ZrAgB in R3m was studied in DFT-r2SCAN, where its interband ε2 (0.5 eV) equals 72, its interband ε2 (0.75 eV) equals 53, its interband ε2 (1 eV) equals 68, its interband ε2 (1.25 eV) equals 41, its interband ε2 (1.5 eV) equals 34 and its interband ε2 (2 eV) equals 17.
Within DFT-r2SCAN, CaPdCuP2 in I-4m2 is found to have an interband ε2 (0.5 eV) of 7.3, an interband ε2 (0.75 eV) of 8.4, an interband ε2 (1 eV) of 5.2, an interband ε2 (1.25 eV) of 5.4, an interband ε2 (1.5 eV) of 10 and an interband ε2 (2 eV) of 16.
Within DFT-r2SCAN, Ca<sub>3</sub>Cu<sub>8</sub>Ga in R3m is found to have an interband ε2 (3 eV) of 9.6 and an interband ε2 (5 eV) of 5.5.
BaCa<sub>2</sub>Bi<sub>2</sub>O<sub>7</sub> in I4/mmm was studied in DFT-r2SCAN, where its interband ε2 (0.5 eV) equals 0.00, its interband ε2 (0.75 eV) equals 2.0, its interband ε2 (1 eV) equals 10, its interband ε2 (1.25 eV) equals 0.10, its interband ε2 (1.5 eV) equals 0.01 and its interband ε2 (2 eV) equals 0.62.
Sr<sub>2</sub>MgPt<sub>3</sub>Al<sub>4</sub> in P-4m2 was studied in DFT-r2SCAN, where its interband ε2 (0.5 eV) equals 67, its interband ε2 (0.75 eV) equals 40, its interband ε2 (1 eV) equals 37, its interband ε2 (1.25 eV) equals 29, its interband ε2 (1.5 eV) equals 18 and its interband ε2 (2 eV) equals 12.
Within DFT-r2SCAN, Sc<sub>6</sub>C<sub>2</sub>NS<sub>3</sub> in C2/m is found to have an interband ε2 (0.5 eV) of 0.66, an interband ε2 (0.75 eV) of 0.19, an interband ε2 (1 eV) of 0.07, an interband ε2 (1.25 eV) of 0.03, an interband ε2 (1.5 eV) of 0.03 and an interband ε2 (2 eV) of 3.7.
Within DFT-r2SCAN, Sc<sub>3</sub>AsOS in P2<sub>1</sub>/m is found to have an interband ε2 (3 eV) of 6.6 and an interband ε2 (5 eV) of 7.4.
Within DFT-r2SCAN, Pt<sub>5</sub>TlP in P4/mmm is found to have an interband ε2 (3 eV) of 14 and an interband ε2 (5 eV) of 7.4.
HfCrAs<sub>2</sub> in P-3m1 was studied in DFT-r2SCAN, where its interband ε2 (0.5 eV) equals 47, its interband ε2 (0.75 eV) equals 31, its interband ε2 (1 eV) equals 27, its interband ε2 (1.25 eV) equals 33, its interband ε2 (1.5 eV) equals 20 and its interband ε2 (2 eV) equals 12.
Within r2SCAN+rVV10, CaInBi in Cmcm is found to have an interband ε2 (0.5 eV) of 3.7, an interband ε2 (0.75 eV) of 3.7, an interband ε2 (1 eV) of 4.5, an interband ε2 (1.25 eV) of 6.9, an interband ε2 (1.5 eV) of 6.6 and an interband ε2 (2 eV) of 13.
Y5AuTe4 in I4/m was studied in r2SCAN+rVV10, where its interband ε2 (3 eV) equals 6.1 and its interband ε2 (5 eV) equals 8.4.
La<sub>3</sub>Cu<sub>2</sub>Zn in P4/mmm was studied in DFT-r2SCAN, where its interband ε2 (0.5 eV) equals 55, its interband ε2 (0.75 eV) equals 32, its interband ε2 (1 eV) equals 23, its interband ε2 (1.25 eV) equals 20, its interband ε2 (1.5 eV) equals 21 and its interband ε2 (2 eV) equals 17.
Sc2CuAu in P4/mmm was studied in DFT-r2SCAN, where its interband ε2 (0.5 eV) equals 74, its interband ε2 (0.75 eV) equals 26, its interband ε2 (1 eV) equals 13, its interband ε2 (1.25 eV) equals 7.5, its interband ε2 (1.5 eV) equals 7.3 and its interband ε2 (2 eV) equals 6.4.
Within DFT-r2SCAN, Ag<sub>2</sub>Au<sub>4</sub>Sb in I4/mmm is found to have an interband ε2 (0.5 eV) of 80, an interband ε2 (0.75 eV) of 66, an interband ε2 (1 eV) of 44, an interband ε2 (1.25 eV) of 30, an interband ε2 (1.5 eV) of 22 and an interband ε2 (2 eV) of 20.
Rh5Ir in Cmmm was studied in DFT-r2SCAN, where its interband ε2 (0.5 eV) equals 130, its interband ε2 (0.75 eV) equals 71, its interband ε2 (1 eV) equals 58, its interband ε2 (1.25 eV) equals 52, its interband ε2 (1.5 eV) equals 49 and its interband ε2 (2 eV) equals 33.
Within DFT-r2SCAN, La<sub>6</sub>RuRh<sub>2</sub>Ir in R3 is found to have an interband ε2 (3 eV) of 17 and an interband ε2 (5 eV) of 6.9.